Calculations on the reaction GaCl* + F* + HCl(g) → GaCl2* + HF(g) at a top Ga atom (originally bonded to 5 F) on amorphous GaF3 (1.39 nm² cell) with r²SCAN+rVV10 (remark: not checked against measurements; a state may be metastable; one site of one small amorphous model) yield a ligand uptake energy (negative = exothermic) of -0.11 eV.

Calculations on the reaction Zn* + F* + CH3SH(g) → Zn(SCH3)* + HF(g) at a top Zn atom (originally bonded to 4 F and 1 O) on fluorinated ZnO(10-10) in the wurtzite structure, 11.9×10¹⁴ F/cm² (cell area 1.34 nm²) with rev-vdW-DF2//r²SCAN+rVV10 (remark: not checked against measurements; the surface is metastable, as it has a lower form) yield a ligand uptake energy (negative = exothermic) of -0.70 eV.

Calculations on the reaction Ga(hfac)2* + Hhfac(g) → Ga(hfac)3* + H* (on O) at a top Ga atom (originally bonded to 3 O) on adsorbate-free β-Ga2O3(010) (cell area 1.37 nm²) with HSE06-D3(BJ)//r²SCAN+rVV10 (remark: not checked against measurements; a state may be metastable; crowded by its periodic images; the surface is metastable, as it has a lower form) yield a ligand uptake energy (negative = exothermic) of -1.85 eV.

With ωB97M-V//r²SCAN+rVV10, we obtain for the reaction In(OCH3)2* + F* + Si(CH3)3(OCH3)(g) → In(OCH3)3* + SiF(CH3)3(g) at a top In atom (originally bonded to 3 O and 3 F) on fluorinated bixbyite In2O3(111) with 3.4 F/nm² (cell area 1.78 nm²) (remark: not checked against measurements) a ligand uptake energy (negative = exothermic) of -0.37 eV.

Calculations on the reaction Zr* + CH3OH(g) → Zr(OCH3)* + H* (on O) at a top Zr atom (originally bonded to 6 O) on bare monoclinic ZrO2(-111) (1.33 nm² cell) with rev-vdW-DF2//r²SCAN+rVV10 (remark: not checked against measurements) yield a ligand uptake energy (negative = exothermic) of -1.53 eV.

Calculations on the reaction Cu(hfac)* + Hhfac(g) → Cu(hfac)2* + 0.5 H2(g) at the added Cu atom (originally bonded to 3 Cu) on Cu(111) (one adatom) (cell area 1.37 nm²) with rev-vdW-DF2//r²SCAN+rVV10 (remark: not checked against measurements; a state may be metastable; crowded by its periodic images) yield a ligand uptake energy (negative = exothermic) of -0.44 eV.

Calculations on the reaction Hf* + F* + SiBr4(g) → HfBr* + SiFBr3(g) at a top Hf atom (originally bonded to 6 F) on amorphous HfF4 (1.39 nm² cell) with RPBE//r²SCAN+rVV10 (remark: not checked against measurements; one site of one small amorphous model) yield a ligand uptake energy (negative = exothermic) of -0.08 eV.

With HSE06-D3(BJ)//r²SCAN+rVV10, we obtain for the reaction Ni* + Cl* + Hacac(g) → Ni(acac)* + HCl(g) at the added Ni atom (originally bonded to 4 Cl) on NiCl2(10-14) slab with one more NiCl2 unit (cell area 1.44 nm²) (remark: not checked against measurements) a ligand uptake energy (negative = exothermic) of -0.64 eV.

Calculations on the reaction Ti(CH3COO)* + CH3COOH(g) → Ti(CH3COO)2* + H* (on O) at a top Ti atom (originally bonded to 5 O) on bare rutile TiO2(110) (1.15 nm² cell) with RPBE//r²SCAN+rVV10 (remark: not checked against measurements; a state may be metastable; sensitive to the slab's thickness) yield a ligand uptake energy (negative = exothermic) of 0.42 eV.

With r²SCAN+rVV10, we obtain for the reaction Hf* + CH3COOH(g) → Hf(CH3COO)* + H* (on O) at a top Hf atom (originally bonded to 6 O) on clean monoclinic HfO2(-111) surface (cell area 1.31 nm²) (remark: not checked against measurements) a ligand uptake energy (negative = exothermic) of -3.00 eV.

With RPBE//r²SCAN+rVV10, we obtain for the reaction Zr(CH3)* + F* + Al(CH3)3(g) → Zr(CH3)2* + AlF(CH3)2(g) at the added Zr atom (originally bonded to 6 F) on β-ZrF4(100) + 1 ZrF4 unit (cell area 1.54 nm²) (remark: not checked against measurements) a ligand uptake energy (negative = exothermic) of 0.93 eV.

Calculations on the reaction Al(SCH3)2* + F* + CH3SH(g) → Al(SCH3)3* + HF(g) at the added Al atom (originally bonded to 5 F) on α-AlF3(01-12) with one extra AlF3 formula unit (cell area 1.92 nm²) with HSE06-D3(BJ)//r²SCAN+rVV10 (remark: not checked against measurements) yield a ligand uptake energy (negative = exothermic) of 0.71 eV.

Calculations on the reaction Hf(tfac)3* + Htfac(g) → Hf(tfac)4* + H* (on O) (tfac = trifluoroacetylacetonate) at a top Hf atom (originally bonded to 6 O) on clean monoclinic HfO2(-111) surface (cell area 1.31 nm²) with HSE06-D3(BJ)//r²SCAN+rVV10 (remark: not checked against measurements; a state may be metastable; crowded by its periodic images) yield a ligand uptake energy (negative = exothermic) of -1.72 eV.

Calculations on the reaction AlBr2* + F* + SiBr4(g) → AlBr3* + SiFBr3(g) at a top Al atom (originally bonded to 2 O and 2 F) on a-Al2O3 with 7.2 F/nm² (cell area 1.11 nm²) with r²SCAN+rVV10 (remark: not checked against measurements; a state may be metastable; one patch of a glass that a learned potential made; the surface is metastable, as it has a lower form) yield a ligand uptake energy (negative = exothermic) of 0.91 eV.

Calculations on the reaction SnCl3* + F* + SiCl4(g) → SnCl4* + SiFCl3(g) at a top Sn atom (originally bonded to 6 F) on SnF4(001) (cell area 1.65 nm²) with r²SCAN+rVV10 (remark: not checked against measurements; a state may be metastable) yield a ligand uptake energy (negative = exothermic) of -0.18 eV.

With rev-vdW-DF2//r²SCAN+rVV10, we obtain for the reaction Zr* + F* + C2H6(g) → Zr(C2H5)* + HF(g) at the added Zr atom (originally bonded to 6 F) on β-ZrF4(100) with one added ZrF4 unit (1.54 nm² cell) (remark: not checked against measurements) a ligand uptake energy (negative = exothermic) of 2.07 eV.

Calculations on the reaction Co* + en(g) → Co(en)* (en = ethylenediamine) at a top Co atom (originally bonded to 5 Cl) on CoCl2(10-14) (cell area 1.49 nm²) with HSE06-D3(BJ)//r²SCAN+rVV10 (remark: not checked against measurements) yield a ligand uptake energy (negative = exothermic) of -1.83 eV.

Calculations on the reaction Al(CH3)2* + F* + CH4(g) → Al(CH3)3* + HF(g) at a top Al atom (originally bonded to 4 F and 2 O) on amorphous-state AlOF (rebuilt surface, 1.39 nm² simulation cell) with r²SCAN+rVV10 (remark: not checked against measurements; a state may be metastable; one site of one small amorphous model) yield a ligand uptake energy (negative = exothermic) of 4.05 eV.

Calculations on the reaction ScBr* + F* + HBr(g) → ScBr2* + HF(g) at a top Sc atom (originally bonded to 5 F) on ScF3(100) at its fivefold site (1.62 nm² cell) with HSE06-D3(BJ)//r²SCAN+rVV10 (remark: not checked against measurements; a state may be metastable) yield a ligand uptake energy (negative = exothermic) of 0.01 eV.

With HSE06-D3(BJ)//r²SCAN+rVV10, we obtain for the reaction Y* + F* + HI(g) → YI* + HF(g) at a top Y atom (originally bonded to 8 F) on YF3(010) (cell area 1.66 nm²) (remark: not checked against measurements) a ligand uptake energy (negative = exothermic) of -0.06 eV.

Calculations on the reaction Sn* + F* + HCl(g) → SnCl* + HF(g) at a top Sn atom (originally bonded to 5 O and 1 F) on fluorinated rutile SnO2(110) surface with F coverage of 9.3 nm⁻² (cell area 1.29 nm²) with ωB97M-V//r²SCAN+rVV10 (remark: not checked against measurements; sensitive to the slab's thickness) yield a ligand uptake energy (negative = exothermic) of -0.30 eV.

With r²SCAN+rVV10, we obtain for the reaction Zn* + Cl* + C2H6(g) → Zn(C2H5)* + HCl(g) at a top Zn atom (originally bonded to 4 Cl) on δ-ZnCl2(100) (1.82 nm² cell) (remark: not checked against measurements) a ligand uptake energy (negative = exothermic) of 2.22 eV.

With RPBE//r²SCAN+rVV10, we obtain for the reaction Ga* + Cl* + Hacac(g) → Ga(acac)* + HCl(g) at a top Ga atom (originally bonded to 3 N and 2 Cl) on GaN(0001), with three Cl for every four top Ga atoms (1.05 nm² cell) (remark: not checked against measurements; the polar slab has an unscreened field) a ligand uptake energy (negative = exothermic) of 1.36 eV.

With RPBE//r²SCAN+rVV10, we obtain for the reaction Mg* + en(g) → Mg(en)* (en = ethylenediamine) at a top Mg atom (originally bonded to 5 Cl) on MgCl2(10-14) (1.56 nm² cell) (remark: not checked against measurements) a ligand uptake energy (negative = exothermic) of -0.99 eV.